Computed values

MgNiSi in I4/mmm, neutral Ni vacancy, 30-atom cell, from the pure elements
functional: SevenNet-l3i5 (machine-learned potential)
E_form: 1.55 eV